When Al2LaLuO6 (R32, no. 155) (ε_biax = +1.2% in the (0001) plane) is calculated with HSE06@PBE (remark: doubtful: the result may have an error that comes from the set-up or the analysis), the calculated band-gap energy is 7.05 eV.

We ran PBE+U on GeO6Zr2 (C222, no. 21) and found that its conduction-band effective mass is 0.74 m_0.